compound, space group, method, net magnetization [μB per atom]
AgF₃Mg, No. 167, r²SCAN, 0.00